With transition-state theory on ωB97M-V//r²SCAN+rVV10, we obtain for HfCl4 adsorbed on a full inhibitor layer of butylphosphonic acid (bound by BuPO3H2 + OH* → PC4H10O3* + H2O; 5.4 per nm²), less one molecule per cell, on amorphous Al₂O₃ with 7.2 OH/nm² (1.11 nm² supercell, gas pressure 10 Pa) (remark: not checked against measurements; it binds more strongly between the inhibitors; one patch of a glass that a learned potential made; rates may be too high at low temperature; the reference layer relaxed to a lower form; the slab has a lower form; with estimated vibrations) a log10 θeq of the intact molecule at 250 °C, neglecting reactions of -4.0. With transition-state theory on rev-vdW-DF2//r²SCAN+rVV10, we obtain for tetrakis(dimethylamido)hafnium adsorbed on a full inhibitor layer of butanethiol (bound by BuSH → C4H9S* + H*; 5.1 per nm²), less one molecule per cell, on clean C54-TiSi₂(001) surface (1.57 nm² supercell, gas pressure 10 Pa) (remark: not checked against measurements; the slab has a lower form; with estimated vibrations) a log10 θeq of the intact molecule at 250 °C, neglecting reactions of -9.5. With transition-state theory on r²SCAN+rVV10, we obtain for HfCl4 adsorbed on a full inhibitor layer of bis(dimethylamino)dimethylsilane (bound by SiMe2(NMe2)2 → SiC6H17N2* + ½ H2; 1.2 per nm²), less one molecule per cell, on clean (111) surface of platinum (1.67 nm² supercell, gas pressure 10 Pa) (remark: not checked against measurements; a better pose may have been missed; with estimated vibrations) a log10 θeq of the intact molecule at 250 °C, neglecting reactions of 0.0. With transition-state theory on HSE06-D3(BJ)//r²SCAN+rVV10, we obtain for (cyclopentadienyl)tris(dimethylamido)hafnium adsorbed on a full inhibitor layer of 2,2,6,6-tetramethyl-3,5-heptanedione (enol) (bound by Hthd + NH2* → C11H19O2* + NH3; 1.7 per nm²), less one molecule per cell, on amorphous Si₃N₄ with surface densities of 4.3 NH₂ and 4.3 NH per nm² (1.16 nm² supercell, gas pressure 10 Pa) (remark: not checked against measurements; one patch of a glass that a learned potential made; the reference layer relaxed to a lower form; the slab has a lower form; with estimated vibrations) a log10 θeq of the intact molecule at 250 °C, neglecting reactions of -6.6. Calculations on (cyclopentadienyl)tris(dimethylamido)hafnium adsorbed on a full inhibitor layer of butylamine (bound by BuNH2 + OH* → C4H10N* + H2O; 4.2 per nm²), less one molecule per cell, on amorphous HfO₂ with 6.7 OH/nm² (1.19 nm² supercell, gas pressure 10 Pa) with transition-state theory on rev-vdW-DF2//r²SCAN+rVV10 (remark: not checked against measurements; one patch of a glass that a learned potential made; with estimated vibrations) yield a log10 θeq of the intact molecule at 250 °C, neglecting reactions of -9.2. With transition-state theory on r²SCAN+rVV10, we obtain for dicarbonyl(cyclopentadienyl)(ethyl)ruthenium adsorbed on TiN(111), with a full layer of O in the places of the next N, and H on one O in three (0.93 nm² cell, gas at 10 Pa) (remark: not checked against measurements) a log10 θeq of the intact molecule at 250 °C, neglecting reactions of -5.9. With transition-state theory on r²SCAN+rVV10, we obtain for H2 adsorbed on a full inhibitor layer of butanethiol (bound by BuSH → C4H9* + S* + ½ H2; 2.7 per nm²) on clean (110) surface of tungsten (1.48 nm² supercell, gas pressure 10 Pa) (remark: this method missed its lab check on layers' densities and losses) a log10 θeq of the intact molecule at 250 °C, neglecting reactions of -7.0. With transition-state theory on r²SCAN+rVV10, we obtain for tetrakis(dimethylamido)titanium adsorbed on a full inhibitor layer of (dimethylamino)trimethylsilane (bound by SiMe3(NMe2) → SiC5H14N* + ½ H2; 1.9 per nm²), less one molecule per cell, on bare Ru(0001) (1.57 nm² cell, gas at 10 Pa) (remark: not checked against measurements; with estimated vibrations) a log10 θeq of the intact molecule at 250 °C, neglecting reactions of -0.1. With transition-state theory on ωB97M-V//r²SCAN+rVV10, we obtain for tricarbonyl(trimethylenemethane)ruthenium adsorbed on a full inhibitor layer of ethanol (bound by EtOH + OH* → C2H5O* + H2O; 4.1 per nm²), less one molecule per cell, on amorphous TiO2 with 4.1 OH per nm² (1.46 nm² cell, gas at 10 Pa) (remark: not checked against measurements; one patch of a glass that a learned potential made; with estimated vibrations) a log10 θeq of the intact molecule at 250 °C, neglecting reactions of -7.7. With transition-state theory on optB88-vdW//r²SCAN+rVV10, we obtain for CF3C2H4SH adsorbed on clean (110) surface of molybdenum (1.12 nm² supercell, gas pressure 10 Pa) (remark: not checked against measurements) a log10 θeq of the intact molecule at 250 °C, neglecting reactions of 0.0. Calculations on MoCl5 adsorbed on a full inhibitor layer of acetic acid (bound by AcOH + OH* → C2H3O2* + H2O; 5.7 per nm²), less one molecule per cell, on OH-terminated wz-CoO(0001), 5.7 bridge-bonded OH per nm², a model for cobalt's native oxide (1.40 nm² supercell, gas pressure 10 Pa) with transition-state theory on r²SCAN+rVV10 (remark: not checked against measurements; it binds more strongly between the inhibitors; with estimated vibrations) yield a log10 θeq of the intact molecule at 400 °C, neglecting reactions of -2.8. With transition-state theory on rev-vdW-DF2//r²SCAN+rVV10, we obtain for tricarbonyl(trimethylenemethane)ruthenium adsorbed on a full inhibitor layer of 3-hexyne (bound by hexyne → C6H9* + ½ H2; 3.4 per nm²), less one molecule per cell, on clean (0001) surface of cobalt (1.47 nm² supercell, gas pressure 10 Pa) (remark: not checked against measurements; the reference layer relaxed to a lower form; with estimated vibrations) a log10 θeq of the intact molecule at 250 °C, neglecting reactions of -5.6. Calculations on dichlorobis(cyclopentadienyl)hafnium adsorbed on hydroxylated monoclinic ZrO₂(-111) with 4.5 bridging OH nm⁻² (1.33 nm² supercell, gas pressure 10 Pa) with transition-state theory on r²SCAN+rVV10 (remark: not checked against measurements; includes a rearrangement of the surface) yield a log10 θeq of the intact molecule at 250 °C, neglecting reactions of -0.2. With transition-state theory on optB88-vdW//r²SCAN+rVV10, we obtain for tetrakis(dimethylamido)zirconium adsorbed on a full inhibitor layer of acetic acid (bound by AcOH + OH* → C2H3O2* + H2O; 3.4 per nm²) on amorphous SiO₂ with 4.1 OH/nm² (1.45 nm² supercell, gas pressure 10 Pa) (remark: not checked against measurements; one patch of a glass that a learned potential made; the slab has a lower form; with estimated vibrations) a log10 θeq of the intact molecule at 250 °C, neglecting reactions of -6.7. Calculations on Hf(NO3)4 adsorbed on amorphous MoO3 with 4.1 OH per nm² (a model of molybdenum's native oxide) (1.46 nm² cell, gas at 10 Pa) with transition-state theory on rev-vdW-DF2//r²SCAN+rVV10 (remark: not checked against measurements; one patch of a glass that a learned potential made) yield a log10 θeq of the intact molecule at 250 °C, neglecting reactions of -7.3. With transition-state theory on rev-vdW-DF2//r²SCAN+rVV10, we obtain for tetrakis(tert-butoxo)hafnium adsorbed on a full inhibitor layer of acetylacetone (enol) (bound by Hacac → C5H7O2* + ½ H2; 2.7 per nm²), less one molecule per cell, on clean (111) surface of copper (1.48 nm² supercell, gas pressure 10 Pa) (remark: not checked against measurements; the inhibitors move aside, over an unknown barrier; with estimated vibrations) a log10 θeq of the intact molecule at 250 °C, neglecting reactions of -9.3.